DFT results

RPBE on rescaled r2SCAN geometries run on IrAl intermetallic [No. 221], free-standing 1.84 nm diameter [110] nanowire, 84 atoms per repeat, as Al42Ir42 finished: DOS at E_F = 0.361 states/(eV atom)
r2SCAN+rVV10 run on otherwise hydrogen-covered (000-1) face of 4H-SiC with bilayer steps, reaction H2(g) + Cl* → H* + HCl(g) (exchange with a surface group; the two bonds swap partners) at a surface Si atom at a step's edge, a neighbouring Si bears H, 2.62 nm² cell finished: QTAIM (Bader) charge of the reacting Si atom at the transition state = 2.74 e, QTAIM (Bader) charge of the reacting Cl atom at the transition state = -0.74 e
HISS run on beta-Si3N4 [P63/m], Ta on Si's site, net spin 1 μB at charge 0 and 0 μB at charge -1 (remark: the spin is unsure; this method missed its lab check) finished: acceptor ionization energy (0/−) = 5.00 eV, (0/−) defect level below the bottom of the conduction band = 1.63 eV
transition-state theory on optB88-vdW//r2SCAN+rVV10 run on NiSi(010) (bare, space group Pnma, shortest axis b), reaction [C6H5N]H* + HfCl4 → [C6H5N]HfCl3* + HCl at a full inhibitor layer of aniline (bound by aniline → C6H6N* + H*; 2.7 per nm²), 1.13 nm² cell, gas at 10 Pa (remark: not checked against measurements; from a constrained structure, not a true saddle; other bonds change too; the slab has a lower form; with estimated vibrations) finished: log₁₀ of the net reaction rate per surface site (s⁻¹) at 150 °C, side reactions ignored = -11.4, log₁₀ of the net reaction rate per surface site (s⁻¹) at 250 °C, side reactions ignored = -9.3, log₁₀ of the net reaction rate per surface site (s⁻¹) at 350 °C, side reactions ignored = -8.0